DFT results

r²SCAN shifted to the HSE06 gap run on RaZnPH (space group P3m1) finished: calculated absorption threshold measured from the band-gap energy = 0.18 eV, optical absorption edge at 10 μm⁻¹ (direct transitions only) = 2.37 eV, α_dir(589 nm) = 0.00 per μm, ideal PCE at 0.5 μm absorber thickness (direct transitions only) = 14.9 %
r²SCAN+rVV10 shifted to the HSE06 gap run on Y3In3USe8 (space group R-3m) finished: calculated absorption threshold measured from the band-gap energy = 0.55 eV, optical absorption edge at 10 μm⁻¹ (direct transitions only) = 3.08 eV, α_dir(589 nm) = 1.5 per μm, ideal PCE at 0.5 μm absorber thickness (direct transitions only) = 18.3 %
r²SCAN+rVV10 shifted to the HSE06 gap run on Cs2CeSc2S6 (space group C2/m) finished: calculated absorption threshold measured from the band-gap energy = 0.37 eV, optical absorption edge at 10 μm⁻¹ (direct transitions only) = 3.03 eV, α_dir(589 nm) = 0.00 per μm, ideal PCE at 0.5 μm absorber thickness (direct transitions only) = 7.0 %
r²SCAN+rVV10 shifted to the HSE06 gap run on Tl2Ag2PuSe4 (space group C2/m) finished: calculated absorption threshold measured from the band-gap energy = 0.17 eV, optical absorption edge at 10 μm⁻¹ (direct transitions only) = 1.28 eV, α_dir(589 nm) = 12 per μm, ideal PCE at 0.5 μm absorber thickness (direct transitions only) = 25.0 %